DFT results

| Formula | Symmetry | Method | Computed band gap [eV] | lab value |
|---|---|---|---|---|
| Sc2GaF9 | P-3m1 | HSE06 | 9.1 | - |
| Mg2ZnAs2 | P4_2/nmc | HSE06 | 1.0 | - |
| AuAl | Pnma | r2SCAN+rVV10 | 0.0 | AuAl (phase not stated): band gap = 0 eV (metallic, no gap) |
| CaIr2P2 | P3_221 | HSE06 | 0.7 | - |